Calculated properties

The Sn_Ti^0 defect in TiV2Sn [No. 131] (periodic cell with 32 atoms) was studied in OFR2, where its density of states N(E) averaged over approximately EF ± 0.4 eV equals 1.185 states/eV per atom.
Within DFT (r2SCAN), the V_Bi^0 defect in Bi2AsTe [No. 166] (periodic cell with 32 atoms) is found to have a density of states N(E) averaged over approximately EF ± 0.4 eV of 0.451 states/eV per atom.
Within hybrid DFT (HSE06), the V_Sr^0 defect (18-fold site) in SrPt5Sb [No. 2] (periodic cell with 42 atoms) is found to have a density of states N(E) averaged over approximately EF ± 0.4 eV of 0.460 states/eV per atom.
Within hybrid DFT (HSE06), Mo substituting for Cr in FrCrN2 [Fd-3m] (1 in 8) is found to have a density of states N(E) averaged over approximately EF ± 0.4 eV of 0.314 states/eV per atom.
Within DFT (r2SCAN), the V_Sn^0 defect in Sr3RhIn3Sn2 [No. 157] (periodic cell with 27 atoms) (remark: doubtful: the average over energy may be far from the value at the Fermi level itself, and can even change the other way) is found to have a density of states N(E) averaged over approximately EF ± 0.4 eV of 0.513 states/eV per atom.
Cr2C [No. 70] was studied in MVS, where its density of states N(E) averaged over approximately EF ± 0.4 eV equals 0.782 states/eV per atom.
Within DFT (r2SCAN), V6GaN [No. 148] is found to have a density of states N(E) averaged over approximately EF ± 0.4 eV of 0.862 states/eV per atom.
Within rVV10, the V_Pt^0 defect (site 2 of 3) in SnPt3Se8 [No. 10] (periodic cell with 24 atoms) is found to have a density of states N(E) averaged over approximately EF ± 0.4 eV of 0.386 states/eV per atom.
The Cd_Mg defect in SrMg4Y3 [No. 123] (on 1 of 16 sublattice sites) was studied in WC, where its density of states N(E) averaged over approximately EF ± 0.4 eV equals 1.016 states/eV per atom.
Within DFT (PBEsol), InSnBi [No. 156] is found to have a density of states N(E) averaged over approximately EF ± 0.4 eV of 0.541 states/eV per atom.
The Ag_Ir defect (next to 1 Au and 6 La) in La6Ir2CoAu [No. 146] (on 1 of 6 sublattice sites) was studied in DFT (r2SCAN), where its density of states N(E) averaged over approximately EF ± 0.4 eV equals 0.859 states/eV per atom.
Within DFT (r2SCAN), the Al_Si defect in Mg3Si2 [No. 127] (on 1 of 16 sublattice sites) is found to have a density of states N(E) averaged over approximately EF ± 0.4 eV of 0.252 states/eV per atom.